Simulation summary

We ran RPBE//rev-vdW-DF2 on the reaction AlH(CH3)2* → AlH(CH3)* + CH3* on Al-terminated RuAl(100) precovered with 1.9 tmm per nm² (1.07 nm² cell, tmm: trimethylenemethane) (remark: this method puts whole depositions too far uphill) and found that its reaction energy (each species adsorbed separately) is 0.35 eV.
We ran r2SCAN+rVV10 on the reaction SiH2Cl* → SiHCl* + H* (decomposition of an adsorbed fragment; the group's H moves to a surface Ge atom that is three or more bonds from its site, and its Si atom bonds to a surface Ge atom that is two bonds from its site) at the two atoms of one dimer (Ge-SiH2Cl and Ge-Cl) on otherwise clean germanium(001)-2×1, strained by −1.5% in-plane (surface supercell of 2.48 nm²) (remark: not checked against measurements; the reference surface relaxed to a lower form; the surface rearranged as it relaxed) and found that its reaction energy (to the product, at the best site found) is -0.26 eV.
We ran RPBE//r2SCAN+rVV10 on the reaction OH* + HCOOH → O2CH* + H2O (surface group's replacement) on OH-covered bixbyite In₂O₃(111), bridging OH site density 3.4 per nm² (surface supercell of 1.78 nm²) (remark: not checked against measurements) and found that its reaction energy (from the separated reactants to the separated products, at the best site found) is -0.51 eV.
When the reaction CHOH* → HCO* + H* on Mo/Si-terminated tetragonal MoSi2(110) is calculated with RPBE//rev-vdW-DF2 (remark: not checked against measurements), the reaction energy (each species adsorbed separately) is -0.83 eV.